DFT results

rMS-RPBEl gives the (001) surface of In8Sn (I4/mmm) (7.5 Å film) (remark: doubtful) a N(E) within ~0.2 eV of EF of 0.421 states/eV per atom.

BEEF-vdW predicts that Ti5Ru4Rh(101) surface (P4/mmm, no. 123) (d_slab = 12.0 Å) has a N(E) within ~0.2 eV of EF of 0.727 states/eV per atom.

r²SCAN+SOC predicts that the (010) surface of Ag5BiTe6 (C2/m) (18.6 Å film) has a N(E) within ~0.2 eV of EF of 0.549 states/eV per atom.

HSE06 gives Pd5Ni(10-10) surface (R32, no. 155) (d_slab = 6.7 Å) a N(E) within ~0.2 eV of EF of 0.328 states/eV per atom and a maximum atom-resolved spin moment of 1.574 μB.

SCAN+rVV10 gives MgSc3In2 (P4/mmm, no. 123) a N(E) within ~0.2 eV of EF of 0.682 states/eV per atom.

r2SCAN predicts that Fe3Si4(010) surface (C2/m, no. 12) (d_slab = 5.4 Å) (remark: doubtful) has a N(E) within ~0.2 eV of EF of 0.500 states/eV per atom, a near-EF spin polarization of -33.49 % and a maximum atom-resolved spin moment of 2.615 μB.

r2SCAN predicts that a (10-10)-oriented film of Mg5Bi (film thickness ca. 8 Å, Miller–Bravais indices {11-20} in the hexagonal parent, Cd substitution at the outermost Mg positions) has a N(E) within ~0.2 eV of EF of 0.371 states/eV per atom.

HSE12 gives Ca3Mg3In2Ga(10-10) surface (P-62m, no. 189) (d_slab = 20.6 Å) (remark: doubtful) a N(E) within ~0.2 eV of EF of 0.414 states/eV per atom.

PBEsol predicts that Ta5W4Cu(110) surface (P4/mmm, no. 123) (d_slab = 6.8 Å) has a N(E) within ~0.2 eV of EF of 0.992 states/eV per atom.

PBEsol predicts that the (10-10) surface of SrAu2Cu (R-3m) (7.7 Å film) (remark: doubtful) has a N(E) within ~0.2 eV of EF of 0.304 states/eV per atom.

r²SCAN+SOC predicts that MgLaAu4Zn2(10-10) surface (R-3m, no. 166) (d_slab = 6.4 Å) has a N(E) within ~0.2 eV of EF of 0.426 states/eV per atom.

LDA predicts that LaZn2As2 (P-3m1) has a N(E) within ~0.2 eV of EF of 0.387 states/eV per atom.

r²SCAN+SOC predicts that CaYPt2(110) surface (Fm-3m, no. 225) (d_slab = 4.9 Å) (remark: doubtful) has a N(E) within ~0.2 eV of EF of 0.639 states/eV per atom.

r2SCAN gives the (110) surface of ZrTiFe2 (P4/mmm) (4.3 Å film) (remark: doubtful) a N(E) within ~0.2 eV of EF of 0.897 states/eV per atom, a near-EF spin polarization of -22.15 % and a maximum atom-resolved spin moment of 2.404 μB.

WC predicts that HfTi2N (Cmmm, no. 65) has a N(E) within ~0.2 eV of EF of 0.422 states/eV per atom and a mean carrier speed at the Fermi energy of 3.622 10⁵ m/s.

LDA predicts that the (0001) surface of Ru2Co (P-3m1) (6.3 Å film) has a N(E) within ~0.2 eV of EF of 1.180 states/eV per atom, a near-EF spin polarization of -12.10 % and a maximum atom-resolved spin moment of 0.636 μB.